Simulation summary

## InGaZnO₄ in the amorphous phase, O atom (bonded to 1 In, 2 Ga and 1 Zn; 2.68 Å from the defect) at an O vacancy holding two H (charge 0; as two H on metals; the missing O was bonded to 2 Ga and 1 Zn; nearest metals Ga at 1.9 Å, Zn at 2.1 Å, Ga at 2.5 Å, Ga at 3.1 Å and Zn at 3.4 Å)
r2SCAN meta-GGA results
remark: not checked against measurements; a learned potential made the glass; with the core hole its sign may differ
O 1s BE shift (initial state only) vs. mean O BE of the defect-free film: 0.53 eV
O 1s BE shift (initial state only, same atom, defective minus pristine): 0.20 eV